| crystal | space group | system | functional | result |
|---|---|---|---|---|
| Hf3P4Ti | - | (11-20)-oriented film, roughly 7 Å in thickness, outermost P sites occupied by As | DFT (PBEsol) | mean distance to the closest neighbouring atom 2.458 Å; thickness excluding van der Waals radii 6.258 Å; minimum distance d_min from a substitution site to any atom in the rest of the slab 2.516 Å |
| FePt5Zn4 | P4/mmm | - | DFT (PBEsol) | C13 176.7 GPa; C33 253.4 GPa; C44 95.68 GPa; highest spin moment of any atom 3.036 μ_B; Voigt-Reuss-Hill Poisson ratio ν_VRH 0.334; longitudinal acoustic velocity (polycrystalline average) 4.487 km/s |